Computed values

halite-type Ga0.75Sc0.25N with yttrium replacing 12.5% of the host cations (0 GPa, Ga30Sc12Y6N48 quasirandom supercell, single configuration) was studied in LDA (remark: not checked against measurements), where its cell parameter a equals 4.364 Å.